Simulation summary

Sr₃Ga₃Ge₂TaO₁₄ (space group P321, no. 150), +2% biaxial strain in the (0001) plane by WC => calculated minimum direct band gap 3.507 eV
SrAuP (space group P63/mmc) by CAM-B3LYP => calculated minimum direct band gap 2.295 eV
zincblende cadmium monosulfide (space group F-43m, no. 216), +3% uniaxial strain along [110], other dimensions held by PBE0 => calculated minimum direct band gap 2.510 eV; vs experimental value: unstrained CdS (cubic, F-43m): band gap = 2.5 eV (298 K)
zirconium(IV) selenide, atomically thin sheet, on the lattice of ZrS2 by HSE => calculated minimum direct band gap 1.814 eV
PbSbF₅ (space group Cc, no. 9) by HSE => calculated minimum direct band gap 5.847 eV
CClN (space group I4mm), at 3 GPa by HSE06+D3 => calculated minimum direct band gap 6.236 eV
ordered Ga₀.₄Al₀.₆P (space group R3m, no. 160), +3.6% uniaxial strain along [11-20] by r²SCAN => calculated minimum direct band gap 2.046 eV
Ca₂AlNbO₆ (space group Fm-3m, no. 225), on the lattice of Sr2AlNbO6 by revTPSS => calculated minimum direct band gap 2.808 eV
Ca4BiSe2Cl (space group I4/mmm) by GGA-PBEsol => calculated minimum direct band gap 0.999 eV
BeZn₂Te₃ (space group Cmc2₁, no. 36) by HSE => calculated minimum direct band gap 2.688 eV, median optical transition energy E_med 5.573 eV
Rb₂TeBr₂Cl₂I₂ (space group C2/m, no. 12), -4.5% uniaxial strain along [010] by GW (G0W0@PBEsol) => calculated minimum direct band gap 3.524 eV
C₃₆H₃₀S₆ (space group P-1, no. 2) by rVV10 => calculated minimum direct band gap 1.144 eV
Li6PO5Br (space group F-43m), +1.5% biaxial strain in the (001) plane, other dimensions held by r²SCAN => calculated minimum direct band gap 6.080 eV
Ca4Bi2O (space group I4/mmm), +1.2% shear strain between [001] and [100] by DD-r²SCANH => calculated minimum direct band gap 1.945 eV
ordered YSc₀.₅In₀.₅N₂ (space group I-4m2, no. 119) by HLE17 => calculated minimum direct band gap 1.264 eV
CsRb₂ReO₄ (space group I-4, no. 82) by GW (G0W0@r²SCAN) => calculated minimum direct band gap 4.537 eV
PbHgSe₂ (space group Pnma, no. 62) by SCAN => calculated minimum direct band gap 0.942 eV
C₁₄H₄S₁₂ (space group P2₁, no. 4) by DD-r²SCANH => calculated minimum direct band gap 3.007 eV
C₆H₁₄As₄O₄Te₂ (space group P-1, no. 2) by HSE06+D3(BJ) => calculated minimum direct band gap 1.395 eV, harmonic mean of the directional hole effective masses 1.499 m0
Mg₂YSbO₆ (space group R3, no. 146), on the lattice of Mg2YBiO6 by DD-r²SCANH => calculated minimum direct band gap 6.524 eV
Cu3NbS3Se (space group R3m) by DD-PBE0 => calculated minimum direct band gap 3.204 eV
Ca2LaBiO6 (space group R-3) by GGA-PBEsol => calculated minimum direct band gap 2.534 eV
ordered Rb₀.₅NaLi₁.₅P (space group R-3m, no. 166) by PBEsol+D3(BJ) => calculated minimum direct band gap 1.391 eV
ordered AlP₀.₆₂₅As₀.₃₇₅ (space group Amm2, no. 38), Amm2 order with 38% unlike pairs by DFT-LDA => calculated minimum direct band gap 1.329 eV
LuGaB₂O₆ (space group R-3, no. 148) by HSE12s => calculated minimum direct band gap 7.467 eV, harmonic mean of the directional hole effective masses 1.895 m0
CsS₃Cl (space group R3m, no. 160) by HSE => calculated minimum direct band gap 2.963 eV
HfSn₃S₇Se (space group R3m, no. 160), -2.4% biaxial strain in the (0001) plane, other dimensions held by M06-2X => calculated minimum direct band gap 3.991 eV
ordered W₀.₂₅Mo₀.₇₅S₁.₅Se₀.₅ (space group Imm2, no. 44), +1.8% shear strain between [001] and [100] by rev-vdW-DF2 => calculated minimum direct band gap 1.134 eV
potassium metaniobate (space group P4mm, no. 99) by HSE => calculated minimum direct band gap 3.901 eV
half-Heusler NbIrGe by r²SCAN+SOC => calculated minimum direct band gap 1.403 eV
GeBr₃ (space group R-3, no. 148) by HSE06+D3 => calculated minimum direct band gap 3.930 eV
ordered In₀.₇₅Al₀.₂₅N (space group Cm, no. 8) by SCAN => calculated minimum direct band gap 0.677 eV